First-principles data

LuTeH [P-6m2], (11-20) surface, 5.8 Å film by DFT (PBEsol) → IP 4.38 eV
BaAu4Bi [F-43m], Ag substituting for Au, 1 in 16 by r2SCAN+SOC (remark: doubtful: it includes the strain energy of another functional's geometry) → substitutional energy 0.10 eV